Computed values

| Formula | Space group | Case | Method | Remark | Result | expt. |
|---|---|---|---|---|---|---|
| Be2Si2AsP3 | C2, monoclinic | - | r²SCAN+D3(BJ) | - | one-third of the trace of the high-frequency dielectric tensor 8.941; orientationally averaged refractive index in the long-wavelength limit 2.990 | - |
| AgGaBr4 | C2, monoclinic | - | r²SCAN+D4 | - | one-third of the trace of the high-frequency dielectric tensor 3.379; orientationally averaged refractive index in the long-wavelength limit 1.838 | - |
| Li2LuO6I | R-3, rhombohedral | external pressure of 8 GPa | DFT-LDA | - | one-third of the trace of the high-frequency dielectric tensor 3.783; orientationally averaged refractive index in the long-wavelength limit 1.945; Δn (ne − no) 0.039 | - |
| BeZnSe2 | P-4m2, tetragonal | - | r²SCAN+D3(BJ) | - | one-third of the trace of the high-frequency dielectric tensor 5.974; orientationally averaged refractive index in the long-wavelength limit 2.444; Δn (ne − no) 0.024 | - |
| K2CdThTe2S2 | P2/m, monoclinic | - | EV93 | - | one-third of the trace of the high-frequency dielectric tensor 5.280; orientationally averaged refractive index in the long-wavelength limit 2.298 | - |
| CdTe (cadmium telluride) | R3m, rhombohedral | - | GGA-PBEsol | doubtful | one-third of the trace of the high-frequency dielectric tensor 8.844; orientationally averaged refractive index in the long-wavelength limit 2.974 | CdTe (F-43m): electronic permittivity 7.13, refractive index 2.8 (at 1060 nm, 298 K) |
| NaAgLi2ZrO4 | Cm | - | SG4 | - | one-third of the trace of the high-frequency dielectric tensor 4.234; orientationally averaged refractive index in the long-wavelength limit 2.058 | - |
| SrSeF6 | C2/m, monoclinic | - | GGA-PBEsol | - | one-third of the trace of the high-frequency dielectric tensor 2.250; orientationally averaged refractive index in the long-wavelength limit 1.500 | - |